With hybrid DFT (HSE06), we obtain for LiSrScBr6 (P-31c, no. 163) a calculated minimum direct energy gap of 4.64 eV, a calculated band gap including spin-orbit coupling of 4.44 eV and a calculated direct band gap with SOC of 4.50 eV. Calculations on Co2As2O7 (P1, no. 1) with hybrid DFT (HSE06) yield a calculated minimum direct energy gap of 3.76 eV. Calculations on CsSrVF6 (Imma, no. 74) with hybrid DFT (HSE06) yield a calculated minimum direct energy gap of 3.84 eV. Calculations on KCdFe2Br8 (C2/m, no. 12) with hybrid DFT (HSE06) yield a calculated minimum direct energy gap of 0.70 eV. Calculations on Nd2SiO5 (P2_1/c, no. 14) with hybrid DFT (HSE06) (remark: 4f levels left out) yield a calculated minimum direct energy gap of 6.44 eV. Calculations on Mg3Al2N4 (C2/c, no. 15) with hybrid DFT (HSE06) yield a calculated minimum direct energy gap of 4.10 eV and a calculated band gap including spin-orbit coupling of 4.10 eV. With hybrid DFT (HSE06), we obtain for GeO (Pca2_1, no. 29) a calculated minimum direct energy gap of 2.80 eV and a calculated band gap including spin-orbit coupling of 2.70 eV. With hybrid DFT (HSE06), we obtain for Na3Mn3GeO8 (C2/m) a calculated minimum direct energy gap of 3.25 eV.